First-principles data

[EV93] (11-20)-oriented NaNiO6I surface (space group P312, #149), 9.9 Å slab: net magnetic moment = 0.11 μB/atom
[HSE12s] Sc5Co4Sn (space group P4/mmm) (remark: doubtful): net magnetic moment = 0.18 μB/atom
[PBEsol] Ta-Co-Ga compound TaCo6Ga (space group P4/mmm, #123) (remark: doubtful): net magnetic moment = 0.66 μB/atom
[PBEsol] Rh-Ni-Al compound Rh6NiAl5 (space group Cmmm, #65), (010)-oriented surface, 18.8 Å slab: net magnetic moment = 0.10 μB/atom